Q: What does DFT-PBEsol give for Ca8Y(001) surface in I4/mmm (film 5.4 angstroms in thickness)?
A: The work function φ is 2.65 eV.

Task: estimate the r2SCAN+SOC result for HfNb2Mo3 in P4/mmm.
Answer: density of states within about 0.4 eV of the Fermi energy 1.012 states/eV per atom

Q: What does DFT-PBEsol give for Ti7Ni3 in P63mc?
A: The bulk modulus B_0 is 139 GPa.

Task: estimate the DFT (r2SCAN) result for AgBi2S3F(010) surface in P21/m (film 5.9 angstroms in thickness).
Answer: E_vac − E_VBM 5.27 eV